Calculated properties

| Compound | Symmetry | System | Functional | Ionization energy [eV] |
|---|---|---|---|---|
| SrTcO$_{3}$ | C2/m | (110) slab, 10.4 Å film | HISS | 4.81 |